Simulation summary

We ran DFT-PBEsol on an ordered substitutional alloy with Sb occupying 1/16 of the Mo sites in Mo (Im-3m) (Mo15Sb cell in Pm-3m, no net charge, uniaxial-stress tension in [100], other stress components zero) and found that its true tensile stress (at 15% tensile strain) is 22.1 GPa.
When Ni (Fm-3m) (under uniaxial tension along [211], all other stress components relaxed) is calculated with RPBE, the true tensile stress (at 1% tensile strain) is 2.33 GPa, the true tensile stress (at 2.5% tensile strain) is 5.58 GPa, the true tensile stress (at 5% tensile strain) is 10.3 GPa and the true tensile stress (at 7.5% tensile strain) is 14.0 GPa.